Calculated properties

Within harmonic transition-state theory on r2SCAN+rVV10//rev-vdW-DF2, Al(CH3)3Cl* + CoCl* -> Al(CH3)2Cl* + Co(CH3)Cl* on Al/Co-terminated CoAl (110) (remark: the same calculation in rev-vdW-DF2 missed its lab check on barriers; the energy of spin polarization is rev-vdW-DF2's; the program warned about an electronic state; the path may rise further; only an estimate, as no saddle converged; the slab's lower magnetic state isn't used) is found to have a log10 of the forward reaction rate per site in s⁻¹ at unit coverages and 200 °C of 3.9, a log10 of the forward reaction rate per site in s⁻¹ at unit coverages and 300 °C of 5.3, a log10 of the forward reaction rate per site in s⁻¹ at unit coverages and 400 °C of 6.3 and a log10 of the reverse rate constant in s⁻¹ at 300 °C, per site at unit coverages of 0.0.

Within r2SCAN+rVV10, NbCl5 adsorbed on fluorinated monoclinic HfO2(-111), with 18.3 F per nm² (coverage 0.76 per nm², intact) (remark: not checked against measurements; partly dissociated, with a bond stretched by over 18%; the surface is metastable, as it has a lower form; a bond of the surface opens) is found to have an adsorption energy (negative if bound) of -1.16 eV.